Crystal & Space group & Case & Theory & Remark & Result \\
\hline
CaTiF$_{6}$ (calcium hexafluorotitanate) & C2/m & (010) facet, t$_{film}$ = 11.6 Å & DFT-LDA & - & electron affinity (EA) 5.0 eV \\
TaFeSi & Pnma & - & HSE06 hybrid DFT & - & near-Fermi-level density of states (DOS, window half-width ≈ 0.4 eV) 0.402 states/eV per atom \\
BaSbAsO$_{6}$ & P312 & (11$\bar{2}$0) facet, t$_{film}$ = 7.7 Å & HSE06 hybrid DFT & - & computed smallest direct gap 4.256 eV \\
FePdNi$_{4}$ & C2/m & (100) facet, t$_{film}$ = 15.1 Å & r2SCAN meta-GGA & - & computed bandgap energy 0.0 eV \\
L12 Fe$_{3}$Ni & - & (111) facet, t$_{film}$ = 8.0 Å & optB86b-vdW & doubtful: it includes the strain energy of another functional's geometry & surface energy σ 2.6 J/m2 \\
NiSnF$_{6}$ & R$\bar{3}$ & point defect In$_\text{Sn}$, 1 in every 4 substituted & HLE17 & - & M$_{tot}$ per cell 9 Bohr magnetons; maximum site-projected spin moment 1.870 Bohr magnetons \\
In5N2AsSb2 & Cm & (010) surface, 8.0 Å film & N12 & doubtful: it includes the strain energy of another functional's geometry & surface energy σ 0.3 J/m2 \\
trirutile WV$_{2}$O$_{6}$ & - & - & PBEsol+DMFT & - & largest local d moment surviving at long times in the paramagnet 1.909 Bohr magnetons; max. d-shell μ$_{inst}$ 2.152 Bohr magnetons \\
Zr$_{3}$TiO$_{8}$ & I$\bar{4}$2m & neutral point defect V$_\text{Zr}$ (8-fold site), 24-atom host supercell & r2SCAN meta-GGA & - & M$_{tot}$ per cell 4 Bohr magnetons; maximum site-projected spin moment 0.637 Bohr magnetons \\
Pb$_{4}$SnSeTe$_{4}$ & R$\bar{3}$m & - & HSE06 hybrid DFT & - & computed largest E$_{g}$ near the Fermi energy 0.807 eV; computed energy separation between the highest filled and lowest empty states 0.807 eV \\
InBiS & C2/m & 2D form, 1-layer & r²SCAN+D3(BJ)+SOC & - & average electron effective mass 0.25 mₑ \\
Sc$_{3}$MoN$_{4}$ & P2/c & point defect B$_\text{N}$ (next to 1 Mo and 5 Sc), 1 in every 16 substituted & HSE03 & - & near-Fermi-level density of states (DOS, window half-width ≈ 0.4 eV) 0.167 states/eV per atom \\